We ran r²SCAN on Rb4BaSi3O9 (Ama2) and found that its hole effective mass along the a axis is 16 m_e.
When Cs3Pr2YSe6 (C2/m) is calculated with r2SCAN+rVV10, the hole effective mass along the a axis is 0.61 m_e, the m*h,b is 0.61 m_e and the out-of-plane hole effective mass (⊥ ab) is 3.6 m_e.
We ran r2SCAN+U on columbite-type nickel metavanadate and found that its c-axis hole effective mass is 2.3 m_e, its hole effective mass along the a axis is 3.4 m_e and its m*h,b is 3.8 m_e.
When C9H12N2O4 (Cc) is calculated with r2SCAN+rVV10, the mh at 2° to [001] is 7.2 m_e, the mh* (2° from a*) is 19 m_e and the m*h,b is 24 m_e.
When C14H10BrNO2 (P-1) is calculated with r2SCAN+rVV10, the hole mass mh at 2° off the b-axis is 2.9 m_e, the mh* (3° from a*) is 5.0 m_e and the mh at 11° to the (001) plane normal is 10 m_e.
We ran r2SCAN+rVV10 on CuMg3Cl8 (C2/m) and found that its hole eff. mass (15° from a) is 3.0 m_e, its m*h,b is 6.7 m_e and its mh at 15° to the (001) plane normal is 7.5 m_e.
When Pb2SeI2 (R-3m) is calculated with r2SCAN+rVV10, the hole eff. mass (ab plane) is 0.37 m_e and the c-axis hole effective mass is 0.72 m_e.
We ran r²SCAN on LaYS2F2 (P4mm) and found that its hole eff. mass (ab plane) is 1.2 m_e and its c-axis hole effective mass is 1.7 m_e.
We ran r2SCAN+rVV10 on C15H11AgCl3N5O3 (P-1) and found that its hole effective mass at 2° from [1−10] is 22 m_e.
When SrAs2O4 (C2) is calculated with r2SCAN+rVV10, the hole effective mass at 15° from [10−1] is 1.2 m_e and the m*h,b is 4.5 m_e.
We ran r2SCAN+rVV10 on BaPtS6 (P-1) and found that its mh at 8° to [001] is 0.50 m_e, its hole effective mass at 16° from [1−10] is 5.3 m_e and its hole effective mass at 12° from [110] is 11 m_e.
When zirconium triselenide (ZrSe3) (P2_1/m) is calculated with r2SCAN+rVV10, the m*h,b is 0.25 m_e, the mh* (3° from a*) is 2.6 m_e and the mh at 3° to [001] is 2.8 m_e.
We ran r2SCAN+U+rVV10 on CsAgNiCl6 (P312) and found that its hole eff. mass (ab plane) is 4.3 m_e.
When C8H18Cl4N2O4Pt (P2_1/c) is calculated with r2SCAN+rVV10, the hole eff. mass (5° from a) is 4.7 m_e, the m*h,b is 30 m_e and the mh at 5° to the (001) plane normal is 40 m_e.
We ran r²SCAN on KVO2(SO4)·3H2O (P2_1) and found that its m*h,b is 26 m_e and its hole eff. mass (3° from a) is 30 m_e.
When Mn(OH)Br (P63mc) is calculated with r2SCAN+U+rVV10, the hole eff. mass (ab plane) is 1.4 m_e.